DFT results

InGaS3(11-20) surface in R3c, rhombohedral, 12.7 Å thick by DFT (PBEsol) -> surface formation energy 0.3 J/m2
LaAlGe in I41md, (110) surface, 7.6 Å film by r2SCAN meta-GGA (remark: doubtful: it includes the strain energy of another functional's geometry) -> surface formation energy 1.0 J/m2
aluminium tantalate(100) surface in C2/m, monoclinic, 17.4 Å thick by DFT (PBEsol) -> surface formation energy 1.6 J/m2
MnNiTe2(10-10) surface in P-3m1, trigonal, 7.0 Å thick by WC (remark: doubtful: it includes the strain energy of another functional's geometry) -> surface formation energy 0.7 J/m2
Ga3NAs2(11-20) surface in P3m1, trigonal, 3.7 Å thick by MS2 (remark: doubtful: it includes the strain energy of another functional's geometry) -> surface formation energy 0.3 J/m2
BaNiS2(100) surface in P4/nmm, tetragonal, 6.5 Å thick by rSCAN (remark: doubtful: it includes the strain energy of another functional's geometry) -> surface formation energy 0.7 J/m2
NaInSeTe(100) surface in C2/m, monoclinic, 12.0 Å thick by DFT (PBEsol) -> surface formation energy 0.2 J/m2
Al2GaPAs2(100) surface in Imm2, orthorhombic, 4.0 Å thick by DFT (PBE) (remark: doubtful: it includes the strain energy of another functional's geometry) -> surface formation energy 0.6 J/m2
SnGeSiN4(010) surface in P21/m, monoclinic, 7.8 Å thick by DFT (PBEsol) -> surface formation energy 1.9 J/m2
ordered Hf0.5Zr0.5C(10-10) surface in R-3m, rhombohedral, 4.7 Å thick by MACE-MPA-0 (machine-learned potential) -> surface formation energy 3.6 J/m2
rock-salt lead(II) selenide(001) surface in Fm-3m, cubic, 12.4 Å thick by revPBE (remark: doubtful: it includes the strain energy of another functional's geometry) -> surface formation energy 0.1 J/m2
Ti2Co4AgAl(100) surface in Cmmm, orthorhombic, 9.1 Å thick by DFT (PBE) (remark: doubtful: it includes the strain energy of another functional's geometry) -> surface formation energy 2.2 J/m2
potassium metaantimonate(10-11) surface in R-3, rhombohedral, 18.2 Å thick by PBEsol+D3 (remark: doubtful: it includes the strain energy of another functional's geometry) -> surface formation energy 1.0 J/m2
ordered Ga0.25In0.75As(11-20) surface in R3m, rhombohedral, 8.6 Å thick by DFT (PBE) -> surface formation energy 0.4 J/m2
InGa2Al2Sb5 in R3m, (11-20) surface, 4.5 Å film by r2SCAN meta-GGA (remark: doubtful: it includes the strain energy of another functional's geometry) -> surface formation energy 0.4 J/m2
RuNiGe2 in P4/mmm, (110) surface, 4.3 Å film by DFT (PBE) -> surface formation energy 0.8 J/m2